## gaseous VI2, name: vanadium diiodide
r2SCAN-D4//ωB97X-D3(BJ) results
remark: not checked against measurements
ionisation energy (vertical): 8.65 eV
first adiabatic ionization energy: 8.25 eV
adiabatic electron affinity: 2.01 eV

## monoclinic gallium sesquioxide, C_{O}–N_{O} center, charge +3, on the O site with 3 Ga at 1.84 to 1.94 Å, atom: C with 1 N at 1.29 Å, 1 O at 1.38 Å and 1 Ga at 2.05 Å, part of the defect
r2SCAN ΔSCF results
remark: such values missed their lab check
initial-state term of ΔEB(C 1s) (reference: interstitial C, defect charge +4): -3.42 eV

## gas-phase dissociative electron attachment e⁻ + BHMe → BH⁻ + CH3
PBE0-D3(BJ)//ωB97X-D3(BJ) results
remark: not checked against measurements
0 K thermochemical threshold energy: 3.51 eV

## YF3 (010), reaction Y* + 3 F* + 3 SiCl4(g) → Y vacancy + YCl3(g) + 3 SiFCl3(g) at a top Y atom (originally bonded to 8 F), in-plane supercell area: 1.66 nm2
rev-vdW-DF2//r2SCAN+rVV10 results
remark: r2SCAN+rVV10 missed its lab check on which materials etch
net reaction energy per atom removed: 4.46 eV

## amorphous InGaZnO_x (In/Ga/Zn molar ratio 3/2/1), 12 O atoms (those within 4 Å of the defect) at interstitial H (charge -1; as H on metal; nearest metals Zn at 1.8 Å, In at 1.9 Å, Ga at 2.9 Å, Zn at 3.1 Å and In at 3.1 Å)
DFT (r2SCAN) results
remark: not checked against measurements; a learned potential made the glass; usually not the lowest form at this charge; without the cell's charged background, about 0.2 eV higher per unit of positive charge
average O 1s XPS binding-energy shift (initial-state approximation, referenced to the same atoms without the defect): -0.15 eV

## gas-phase ion-pair formation e⁻ + iPr-amd → (CH3)2CHNC(CH3)N⁻ + iPr⁺ + e⁻, parent molecule: the neutral radical of the N,N'-diisopropylacetamidinato ligand
r2SCAN-D4//ωB97X-D3(BJ) results
remark: not checked against measurements
0 K thermochemical threshold energy: 8.45 eV

## clean Cu(111), trimethylamine adsorbed, 0.88 nm² periodic slab model
optB88-vdW//r2SCAN+rVV10 results
remark: not checked against measurements
molecular E_ads, negative for exothermic adsorption: -0.89 eV

## the gas-phase ion-pair formation e⁻ + InF3(py) → InF3⁻ + pyridine⁺ + e⁻, py: pyridine
ωB97M-V//ωB97X-D3(BJ) results
remark: not checked against measurements
0 K thermochemical threshold energy: 8.24 eV

## gas-phase reaction AlH2(OtBu) → AlH(OtBu) + H
PBE0-D3(BJ) results
remark: not checked against measurements
DH_298 (bond dissociation enthalpy): 331.4 kJ/mol
entropy of reaction at 298 K and 1 bar: 119 J/(mol K)

## SiH2Cl* → SiH2* + Cl* on the Si-terminated Mo5Si3(110) surface
RPBE//rev-vdW-DF2 results
forward activation barrier from the adsorbed reactant: 0.91 eV

## CoCl2 (10-14), reaction Co* + 2 Cl* + 2 Hhfac(g) → Co vacancy + Co(hfac)2(g) + 2 HCl(g) at a top Co atom (originally bonded to 5 Cl), in-plane supercell area: 1.49 nm2
r2SCAN+rVV10 results
remark: this method missed its lab check on which materials etch; another spin state is close in energy
net reaction energy per atom removed: 2.00 eV

## gas-phase dissociative electron attachment e⁻ + HfCl2(NEtMe) → HfCl(NEtMe)⁻ + Cl
ωB97M-V//ωB97X-D3(BJ) results
remark: not checked against measurements
0 K thermochemical threshold energy: 4.64 eV